Computed values

DD-RSH-CAM gives the point defect Cr(i) in PZT 50/50 (R3m, rhombohedral) (remark: a lower state may be missing; this method missed its lab check on levels) a 0–0 transition energy for hole capture starting from charge state +2 of 2.25 eV, a relaxation energy E_rel (hole capture, initial charge +2) of 0.72 eV, an average phonon energy for hole capture in charge state +2 of 59 meV, a classical hole capture barrier (q = +2) of 0.82 eV, an emission maximum assuming radiative hole capture by a center of charge +2 of 1.54 eV and an emission FWHM at room temperature for hole capture in charge state +2 of 0.54 eV.

HSE06 gives the point defect Cu(i) in B-tantala (C2/c, monoclinic) (remark: a lower state may be missing; this method missed its lab check on levels) a 0–0 transition energy for hole capture starting from charge state +1 of 2.62 eV, a relaxation energy E_rel (hole capture, initial charge +1) of 1.38 eV, an average phonon energy for hole capture in charge state +1 of 51 meV, a lower limit on the Huang–Rhys factor for hole capture by a center of charge +1 of 27.0, a classical hole capture barrier (q = +1) of 0.28 eV and an emission maximum assuming radiative hole capture by a center of charge +1 of 1.23 eV.